infinite-layer SrCuO2 in P4/mmm, Cr substituting for Cu, 1 in 8
functional: r²SCAN
spin polarisation near the Fermi level: 33.14 %
total magnetization of the cell: 4.495 μB

V$_4$AuAsN$_2$ in P$\bar{6}$m2, (11$\bar{2}$0) face, film thickness 6.0 Å
functional: r²SCAN
nearest-neighbor distance averaged over all atoms: 2.093 Å
distance between the top and bottom atomic planes of the slab: 5.462 Å
shortest interatomic distance: 1.837 Å

KIrF$_6$ in R$\bar{3}$m, (11$\bar{2}$0) face, film thickness 7.6 Å
functional: HISS
electron affinity: 6.63 eV

Cu3Ge in Pm-3m, (311) surface, 6.6 Å film
functional: GAM
N(E) within ~0.2 eV of E$_F$: 0.337 states/eV per atom

Fe$_3$Sn in Pm$\bar{3}$m, (111) face, film thickness 4.3 Å
functional: LDA
N(E) within ~0.2 eV of E$_F$: 1.122 states/eV per atom
spin polarisation near the Fermi level: -70.72 %
highest spin moment of any atom: 2.423 μB

YAu$_5$ in F$\bar{4}$3m, neutral vacancy on the gold sublattice (VAu) (6-fold site), 24-site supercell
functional: TM
N(E) within ~0.4 eV of E$_F$: 0.446 states/eV per atom

Zn$_6$Se$_5$Te in P31m
functional: PBEsol
effective mass of electrons: 0.10 m_0

Li$_6$TaNbO$_8$ in P$\bar{1}$
functional: PBEsol
effective mass of electrons: 1.02 m_0